compound	symmetry	theory	mean density of states in a window of roughly ±0.2 eV centred on E$_F$ [states/eV per atom]
Cd$_2$HgS$_3$	I4/mmm, #139	v2-sregTM	0.156